Formula	Symmetry	Case	Functional	Remark	Result
amorphous gallium-zinc oxide (1:1 Ga:Zn)	-	Zn atom (neighbours O at 1.89, 1.98, 2.01 and 2.12 Å; nearest metal Zn at 2.80 Å), defect-free, quenched sample 2	r²SCAN ΔSCF	not checked against measurements; a learned potential made the glass	Zn 2p core-level binding energy shift relative to the Zn average in the defect-free film -0.10 eV
IGZO (InGaZnO$_{4}$)	No. 10	silicon–lithium complex (Si$_{Ga}$–Li$_{Zn}$), Ga and Zn ordered in rows, charge 0, C1 symmetry, local vibrational mode: the highest of 4	r2SCAN meta-GGA	-	fraction of the mode's kinetic energy localized on the defect's Si atom 0.43; KE(O)/KE(mode) for O at 1.64 Å from defect Si (higher ratio of 2 such atoms) 0.33; proportion of the vibrational mode's kinetic energy carried by an O neighbour 1.64 Å away from the Si of the defect (lesser share of 2 such neighbours) 0.19
splitting of Si(OH)F$_{2}$-H at the Si-H bond by F⁻ under aqueous conditions	-	3 further explicit waters, etchant at 1 mol/L, associative path	LC-ωPBE-D3(BJ)/SMD//B3LYP-D4	this method missed its lab check	Gibbs free energy barrier at 25 °C (largest rise from the reactants or any preceding minimum) 94.9 kJ/mol; decadic logarithm of the Eyring–Polanyi rate per bond in s⁻¹ at 25 °C with etchant at 1 mol dm⁻³ -3.8
wurtzite GaN containing 33.3 at.% yttrium relative to total cations	-	(0001) film at 0% biaxial strain, one quasi-random Ga32Y16N48 cell	GGA-PBEsol	the same calculation in r2SCAN+rVV10 missed its lab check	electronic dielectric constant in the basal plane 6.57; ε$_{∞}$,∥ 6.65